transition-state theory on ωB97M-V//r2SCAN+rVV10 predicts that the reaction O-H* + Ru(tmm)(CO)3 → O-Ru(CO)3(tmm·H)* (Ru(tmm)(CO)3 = tricarbonyl(trimethylenemethane)ruthenium) at a full inhibitor layer of trimethoxy(propyl)silane (bound by Si(nPr)(OMe)3 + H* → SiC5H13O2* + CH4O; 2.0 per nm²) on amorphous TiO2 with 4.1 OH per nm² (1.46 nm² cell, gas at 10 Pa) (remark: not checked against measurements; one patch of a glass that a learned potential made; the product can fall back, so it assumes a further step that takes 1 s; with estimated vibrations) has a log10 of the net rate per site in s⁻¹ at 150 °C, ignoring competing reactions of -18.0, a log10 of the net rate per site in s⁻¹ at 250 °C, ignoring competing reactions of -14.7 and a log10 of the net rate per site in s⁻¹ at 350 °C, ignoring competing reactions of -13.5.